Calculated properties

In6Se3S2 [C2/m], neutral Se vacancy (6-fold site), 33-atom cell, from the pure elements by PET-OMAD-S (machine-learned potential) -> defect formation energy 1.7 eV
strontium zinc aluminum germanide Sr2Zn4AlGe3 [No. 115], neutral boron interstitial, 30-atom cell, chemical potentials of the pure elements by HSE06 hybrid DFT (remark: doubtful: it includes the strain energy of another functional's geometry) -> defect formation energy 2.3 eV
Fe-Pt-Ni compound FePtNi2 [No. 139], neutral platinum monovacancy, 32-atom cell, chemical potentials of the pure elements by DFT (PBEsol) -> defect formation energy 2.1 eV
InGa4BP6 [P1], neutral Ga vacancy (site 2 of 4), 24-atom cell, from the pure elements by DFT-LDA (remark: doubtful: it includes the strain energy of another functional's geometry) -> defect formation energy 3.7 eV
Rb2NaLiTe2 [P-4m2], neutral Na-on-Li antisite, 24-atom cell, from the pure elements by DFT (PBEsol) -> defect formation energy 0.1 eV
MgPt5Ag2 [C2/m], neutral Mg vacancy, 32-atom cell, from the pure elements by r2SCAN meta-GGA -> defect formation energy 3.1 eV
Au5AgSi [P4/mmm], neutral Ag interstitial, 28-atom cell, from the pure elements by TM (remark: doubtful: it includes the strain energy of another functional's geometry) -> defect formation energy 0.3 eV
Mg-Zr-Pd compound Mg3ZrPd4 [No. 123], neutral palladium-on-magnesium antisite defect (8-fold site), 32-atom cell, chemical potentials of the pure elements by r2SCAN meta-GGA -> defect formation energy 1.0 eV
Ti-Rh-Pd-Ga compound TiRhPdGa [No. 119], neutral titanium-on-gallium antisite defect, 32-atom cell, chemical potentials of the pure elements by AM05 (remark: doubtful: it includes the strain energy of another functional's geometry) -> defect formation energy 0.8 eV
Cr-Al compound CrAl7 [No. 225], neutral chromium monovacancy, 32-atom cell, Al-rich growth conditions by AM05 (remark: doubtful: it includes the strain energy of another functional's geometry) -> defect formation energy 0.4 eV
BaCu2GaS4 [I-42m], neutral C interstitial, 32-atom cell, from the pure elements by HSE06 hybrid DFT (remark: doubtful: it includes the strain energy of another functional's geometry) -> defect formation energy 2.3 eV
Sc5Se4S [Immm], neutral Sc vacancy (site 3 of 3), 30-atom cell, from the pure elements by PET-OMat-S (machine-learned potential) -> defect formation energy 0.5 eV
Y-Pt-Ag-In compound Y3Pt2AgIn3 [No. 157], neutral indium self-interstitial, 27-atom cell, chemical potentials of the pure elements by HSE06 hybrid DFT (remark: doubtful: it includes the strain energy of another functional's geometry) -> defect formation energy 2.6 eV
Cu3PS4 [No. 215], neutral phosphorus monovacancy, 32-atom cell, chemical potentials of the pure elements by r2SCAN meta-GGA -> defect formation energy 2.7 eV
Nb-Ru-Ni-Al compound NbRu5NiAl5 [No. 119], neutral nitrogen interstitial, 24-atom cell, chemical potentials of the pure elements by HSE06 hybrid DFT (remark: doubtful: it includes the strain energy of another functional's geometry) -> defect formation energy 1.3 eV
ordered SnS1.5Te0.5 [No. 1], neutral sulfur monovacancy (site 2 of 6), 24-atom cell, chemical potentials of the pure elements by rVV10 -> defect formation energy 1.4 eV
ScZn3GaO6 [R3m], neutral O vacancy (site 3 of 6), 33-atom cell, from the pure elements by r2SCAN meta-GGA -> defect formation energy 4.6 eV
Si4CGe3 [No. 25], neutral silicon-on-germanium antisite defect (site 2 of 2), 32-atom cell, chemical potentials of the pure elements by PET-MAD-S 1.6 (machine-learned potential) -> defect formation energy 0.0 eV
magnesium niobium oxide MgNb2O6 [No. 14], neutral oxygen monovacancy (site 3 of 3), 36-atom cell, chemical potentials of the pure elements by TM (remark: doubtful: it includes the strain energy of another functional's geometry) -> defect formation energy 6.4 eV
cadmium mercury zinc sulfide CdHg3ZnS5 [No. 8], neutral mercury-on-sulfur antisite defect (site 1 of 5), 30-atom cell, chemical potentials of the pure elements by r2SCAN meta-GGA -> defect formation energy 4.1 eV
Mg6GaAl [P4/mmm], neutral Ga-on-Al antisite, 64-atom cell, from the pure elements by DFT-LDA (remark: doubtful: it includes the strain energy of another functional's geometry) -> defect formation energy -0.4 eV
Hg3Zn2Se5 [Cm], neutral Hg vacancy (site 1 of 3), 30-atom cell, from the pure elements by rev-vdW-DF2 (remark: doubtful: it includes the strain energy of another functional's geometry) -> defect formation energy 1.2 eV
barium strontium thallium iodide BaSrTl2I6 [No. 146], neutral barium-on-thallium antisite defect (site 2 of 2), 30-atom cell, chemical potentials of the pure elements by r²SCAN+D3(BJ)-ATM (remark: doubtful: it includes the strain energy of another functional's geometry) -> defect formation energy -1.4 eV
Ga6InAs3Sb4 [No. 44], neutral antimony monovacancy (site 1 of 4), 28-atom cell, chemical potentials of the pure elements by MS-PBEl (remark: doubtful: it includes the strain energy of another functional's geometry) -> defect formation energy 1.7 eV